compound; space group; case; functional; remark; result
individual Al atom on a free-standing 1H-WS2 membrane with a hole of one W atom and the six S atoms bonded to it; -; -; RPBE on r2SCAN+rVV10 geometries; "the same calculation in r2SCAN+rVV10 missed its lab check; the empty opening is metastable"; "binding energy (at its deepest site, against the free atom, positive if bound) 6.59 eV; energy relative to an adatom on the pristine sheet (at its deepest site) -6.09 eV"
nickel monoaluminide; Pm-3m; C–C complex, with each C sitting off-centre in its own Ni vacancy,, CsCl type structure, 108-site supercell, 3.43 Å apart, on lattice sites 2.86 Å apart, sharing no host neighbours, each C beside 1 Ni and 4 Al; RPBE on rescaled r2SCAN geometries; "not checked against measurements; the lone C has another site of nearly the same energy; may include binding to the vacancy beside C"; binding energy (positive if they attract) 0.329 eV
one Al atom on suspended graphene with a H-saturated double vacancy, each of its 4 edge atoms bearing one H; -; -; HSE06+rVV10 on r2SCAN+rVV10 geometries; the same calculation in r2SCAN+rVV10 missed its lab check; "binding energy (at its deepest site, against the free atom, positive if bound) 1.41 eV; energy relative to the free atom (at the transition state for passing through) 0.37 eV; energy relative to an adatom on the pristine sheet (at its deepest site) -0.27 eV; energy relative to an adatom on the pristine sheet (at the transition state for passing through) 1.50 eV"
CuAl2; I4/mcm; Ti-H pair (Ti on Al's site and interstitial H), θ phase structure, 96-site supercell; PBEsol on rescaled r2SCAN geometries; "not checked against measurements; the interaction reaches far, so further shells and periodic images may matter"; binding energy (of the most stable configuration found, positive if they attract) 0.239 eV
one Na atom on free-standing single-layer trigonal-prismatic (1H) MoS2 with one top-face S vacancy, at 2% biaxial tensile strain; -; -; rev-vdW-DF2 on r2SCAN+rVV10 geometries; the same calculation in r2SCAN+rVV10 missed its lab check; "binding energy (at its deepest site, against the free atom, positive if bound) 2.28 eV; energy relative to the free atom (at the transition state for passing through) 3.90 eV; energy relative to an adatom on the pristine sheet (at its deepest site) -0.79 eV; energy relative to an adatom on the pristine sheet (at the transition state for passing through) 5.40 eV"
single Co atom on freestanding 1T-TiS2 monolayer with two S vacancies at nearest sites on opposite faces; -; -; r2SCAN+rVV10; "this method missed its lab check; includes a lasting relaxation of the sheet; the empty opening is metastable"; "binding energy (at its deepest site, against the free atom, positive if bound) 4.30 eV; energy relative to the free atom (at the transition state for passing through) -2.96 eV; energy relative to bulk Co (at its deepest site) 0.60 eV; energy relative to bulk Co (at the transition state for passing through) 1.93 eV; energy relative to an adatom on the pristine sheet (at its deepest site) -0.08 eV; energy relative to an adatom on the pristine sheet (at the transition state for passing through) 1.26 eV"
Rh on free-standing pristine 1L 1H-MoS2 under +6% biaxial strain (tensile); -; -; rev-vdW-DF2 on r2SCAN+rVV10 geometries; the same calculation in r2SCAN+rVV10 missed its lab check; "binding energy (at its deepest site, against the free atom, positive if bound) 3.84 eV; energy relative to the free atom (at the transition state for passing through) -2.58 eV"
one Fe atom on a substrate-free 1T-SnS2 single layer with an isolated S vacancy in the upper atomic plane of S; -; -; RPBE on r2SCAN+rVV10 geometries; the same calculation in r2SCAN+rVV10 missed its lab check; "binding energy (at its deepest site, against the free atom, positive if bound) 4.31 eV; energy relative to the free atom (at the transition state for passing through) -2.41 eV; energy relative to an adatom on the pristine sheet (at its deepest site) -1.16 eV; energy relative to an adatom on the pristine sheet (at the transition state for passing through) 0.73 eV"
single Sc atom on freestanding pristine monolayer 1H-MoSe2; -; -; RPBE on r2SCAN+rVV10 geometries; "the same calculation in r2SCAN+rVV10 missed its lab check; a lower state that displaces an atom of the sheet isn't counted"; binding energy (at its deepest site, against the free atom, positive if bound) 1.30 eV
Ir adatom on a free-standing 1H-NbS2 monolayer containing a single top-layer S vacancy; -; -; r2SCAN+rVV10 on rev-vdW-DF2 geometries; "this method missed its lab check; noisy, as this method makes the sheet falsely magnetic"; "binding energy (at its deepest site, against the free atom, positive if bound) 6.39 eV; energy relative to the free atom (at the transition state for passing through) -4.37 eV; energy relative to an adatom on the pristine sheet (at its deepest site) -1.11 eV; energy relative to an adatom on the pristine sheet (at the transition state for passing through) 0.90 eV"
isolated Sc atom on a suspended pristine GaS monolayer; -; -; r2SCAN+rVV10; "this method missed its lab check; a lower state that displaces an atom of the sheet isn't counted"; "binding energy (at its deepest site, against the free atom, positive if bound) 2.57 eV; energy relative to bulk Sc (at its deepest site) 1.63 eV"
one Al atom on free-standing monolayer h-BN with a single B vacancy; -; -; rev-vdW-DF2 on r2SCAN+rVV10 geometries; the same calculation in r2SCAN+rVV10 missed its lab check; "binding energy (at its deepest site, against the free atom, positive if bound) 10.78 eV; energy relative to the free atom (at the transition state for passing through) -10.35 eV; energy relative to an adatom on the pristine sheet (at its deepest site) -10.46 eV; energy relative to an adatom on the pristine sheet (at the transition state for passing through) -10.03 eV"
copper; Fm-3m; Si_Cu–F_Cu defect pair, supercell of 108 sites, relaxed pair distance 4.34 Å, unrelaxed 4.37 Å, 1 shared host neighbour; RPBE on rescaled r2SCAN geometries; the same calculation in r2SCAN missed its lab check on indium's pairs in Cu and Ag; binding energy (positive if they attract) 0.001 eV
single Fe atom on unsupported 1H-phase WSe2 monolayer with a W vacancy and three of the Se atoms bonded to it also missing, cut from the upper face; -; -; RPBE on r2SCAN+rVV10 geometries; the same calculation in r2SCAN+rVV10 missed its lab check; "binding energy (at its deepest site, against the free atom, positive if bound) 4.61 eV; energy relative to an adatom on the pristine sheet (at its deepest site) -3.78 eV"
one Pt atom on suspended graphene with a tetravacancy of one C and its three nearest neighbours, mono-H-terminated at all 6 rim atoms; -; -; HSE06+rVV10 on r2SCAN+rVV10 geometries; the same calculation in r2SCAN+rVV10 missed its lab check; "binding energy (at its deepest site, against the free atom, positive if bound) 3.20 eV; energy relative to an adatom on the pristine sheet (at its deepest site) -1.60 eV"
iridium; Fm-3m; Al_Ir-H_i pair, supercell of 108 sites, pair distance 1.83 Å, 3 shared host neighbours, H with 3 neighbouring Ir; r2SCAN meta-GGA; not checked against measurements; binding energy (positive if they attract) -0.033 eV